Formula	Space group	System	Method	Remark	Result
amorphous Si₃N₄ with 4.3×10¹⁴ cm⁻² NH₂ and 4.3×10¹⁴ cm⁻² NH	-	reaction Ru(tmm)(CO)3 → Ru(tmm)(CO)2* + CO (Ru(tmm)(CO)3 = tricarbonyl(trimethylenemethane)ruthenium) at a full inhibitor layer of 2,2,6,6-tetramethyl-3,5-heptanedione (enol) (bound by Hthd + NH2* → C11H19O2* + NH3; 1.7 per nm²), less one molecule per cell,, 1.16 nm² cell	optB88-vdW//r²SCAN+rVV10	not checked against measurements; its edge-sharing tetrahedra may be unusually reactive; one patch of a glass that a learned potential made; the reference layer relaxed to a lower form; the slab has a lower form	transition-state energy (relative to the separated reactants) 0.83 eV; activation barrier (from the adsorbed state) 1.78 eV; shift of the transition-state energy by the inhibitor (inhibited less uninhibited surface, each at its best site) 0.12 eV; reaction energy (from the separated reactants to the adsorbed products) 0.33 eV; reaction energy (from the separated reactants to the separated products) 0.66 eV
single Au atom on unsupported 1H-phase TaS₂ monolayer with one Ta atom removed	-	where it lands, in a periodic sheet of 47 atoms	rev-vdW-DF2	-	work function (on the atom's side) 5.95 eV
Pt3 Sb1	I4/mmm	r2SCAN structure	HSE06 + Boltzmann transport with a constant mean free path	the same calculation in r2SCAN missed its lab check; so anisotropic that a polycrystal's value can lie far from the mean	apparent carrier density from the size of the mean Hall coefficient at 295 K 0.383 ×10²² cm⁻³; Hall mobility at 295 K per nm of mean free path 3.07 cm²/(V s)
gas-phase dissociative electron attachment e⁻ + Mo(CO)4(SMe2) → Mo(CO)3(SMe2)⁻ + CO	-	-	B2GP-PLYP-D3(BJ)//ωB97X-D3(BJ)	not checked against measurements	thermochemical threshold energy at 0 K 0.65 eV
second transition state in the aqueous cleavage of the Si-N bond of Si(NH2)3-NHSiH3 (a cluster model of silicon nitride) by F⁻ with NH4⁺	-	3 further explicit waters, etchant at 1 mol/L, its parts already together, associative path; at this point: H transfer	B3LYP-D4/C-PCM	-	Si-N distance (bond to the leaving group) 1.940 Å; magnitude of the imaginary frequency 1121 cm-1
bare Ru(0001)	-	reaction HfCl4 → HfCl3* + Cl* at a full inhibitor layer of diethyl disulfide (bound by Et2S2 → 2 C2H5S*; 2.5 per nm²), 1.57 nm² cell	rev-vdW-DF2//r²SCAN+rVV10	not checked against measurements; the inhibitors move aside, over an unknown barrier	reaction energy (from the separated reactants to the adsorbed products) -0.87 eV
NH* dissociation into H* and N* on Mo(110) with 12.5 preadsorbed NH per nm²	-	1.12 nm² cell	r²SCAN+rVV10//rev-vdW-DF2	not checked against measurements; the layer rearranges into a higher form than its reference, and a lower one may exist	reaction energy (each species adsorbed separately) -0.24 eV
Rh	Fm3̄m	freestanding 1.21-nm-thick (110)-oriented thin film, 9 atomic layers, with 9.8 Cl atoms/nm² adsorbed in an ordered layer on the top face	r²SCAN	magnetic here, unlike the bulk, perhaps spuriously	relaxed interlayer spacing (layers 1 and 2 from the top) 1.365 Å; relaxed interlayer spacing (layers 2 and 3 from the top) 1.317 Å; relaxed interlayer spacing (layers 3 and 4 from the top) 1.349 Å
4H-SiC	-	cobalt-for-silicon substitution, on the hexagonal site of Si, net spin 0 μB at charge +1 and 1 μB at charge 0	HSE06	a lower electronic state was found; such values missed their lab check	emission width at 0 K (electron capture at charge +1) 0.41 eV
bare tungsten(110)	-	reaction [C2H3O2]* + AlMe3 → Me* + [C2H3O2]AlMe2* (AlMe3 = trimethylaluminium) at a full inhibitor layer of acetic acid (bound by AcOH → C2H3O2* + ½ H2; 7.4 per nm²), 1.48 nm² cell	r²SCAN+rVV10	not checked against measurements	reaction energy (from the separated reactants to the adsorbed products) 0.49 eV
Al1 As1	-	lithium-for-aluminum substitution, charge -2, no free-carrier scattering, 1e20 defects/cm³	HSE06 (partly with r²SCAN force constants) + T-matrix and Boltzmann transport	the same calculation in r2SCAN missed its lab check on dopants that give free carriers; the change in the bonds probably reaches beyond the atoms calculated	mean phonon-defect scattering rate from the mass change alone (0.5 THz) 0.0011 ns⁻¹; mean phonon-defect scattering rate from the mass change alone (1 THz) 0.019 ns⁻¹; mean phonon-defect scattering rate from the mass change alone (1.5 THz) 0.11 ns⁻¹; mean phonon-defect scattering rate from the mass change alone (2 THz) 0.45 ns⁻¹; mean phonon-defect scattering rate from the mass change alone (3 THz) 4.6 ns⁻¹; mean phonon-defect scattering rate from the mass change alone (4 THz) 7.2 ns⁻¹
otherwise hydrogen-saturated 2×1 silicon (001) surface	-	band of the bend of SiH bonded to Ge and two Si (2 modes per cell) at the reacting site after the step SiH4(g) → SiH3* + H* (at the two atoms of one dimer (bare Si and bare Ge)), 2.4 nm² cell	GGA-PBEsol	not checked against measurements; the product may have lower forms; rough, from few k-points	infrared intensity (per cell, summed over both in-plane directions) 610 km/mol